DFT results

r2SCAN+U run on Li2CuVO4 in Pmn21 finished: net magnetization = 0.00 μ_B/atom
r2SCAN+U run on Y2W2O7 in Imma, no. 74 finished: E_form = -2.93 eV per atom
HSE06 hybrid DFT run on ZrReO4 in I4_1md, no. 109 finished: calculated band gap = 1.83 eV
r2SCAN+rVV10 run on SrSc2TiS6 in P2_12_12_1, no. 19 finished: V/N = 21.5 Å3/atom
r2SCAN+rVV10 run on NbVS3 in P-1 finished: density ρ = 4.60 g/cm^3, E_hull (compound itself excluded from the hull) = 29 meV atom⁻¹, cohesive energy = 5.53 eV per atom, density of states at the Fermi energy = 0.18 per eV per atom
the RPA on the volume (on r2SCAN's orbitals) run on AgBBr4 in I-4, no. 82 finished: RPA atomic volume = 28.10 Å3/atom
r2SCAN meta-GGA run on Ta2O5 in C2/m, no. 12 finished: density ρ = 7.59 g/cm^3, cohesive energy = 7.38 eV per atom [measured: Ta2O5 (phase not stated): density = 8.2 g/cm³ (given as specific gravity); Ta2O5 (rhombic): cohesive energy = 7.1745 eV per atom (0 K)]
r2SCAN+rVV10 run on LaNbSe4 in C2/c, no. 15 finished: V/N = 26.5 Å3/atom